Compound	System	Functional	Remark	Electronic part (gas phase) of the Gibbs activation barrier at 25 °C [kJ mol⁻¹]	Solvation contribution to the Gibbs free energy of activation (implicit solvent, 25 °C) [kJ mol⁻¹]	ΔZPE term of the free-energy barrier ΔG‡ at 25 °C [kJ mol⁻¹]	Thermal enthalpy term ΔH‡_therm of the Gibbs energy of activation at 25 °C [kJ mol⁻¹]	Entropic contribution (−TΔS‡) to the Gibbs free energy of activation at 25 °C [kJ mol⁻¹]
aqueous cleavage of the Zn-O bond of Zn(OH)(H2O)2-OZn(OH)(H2O)2 (a cluster model of an oxide of In, Ga, Zn or Sn, such as IGZO or ITO) by NH2OH (by its O)	plus 3 explicit H2O, etchant conc. 1 M, route beginning with attachment of the incoming group to the metal	ωB97M-V/SMD//B3LYP-D4	this method missed its lab check; the metal has fewer neighbors than in many solids, so may react far more easily than its film; the metal may hold too few waters; ωB97M-V's barriers on metals are below measured ones; forms with a further bridge, which can be much lower, were left out	8.7	25.2	-0.6	-3.3	6.2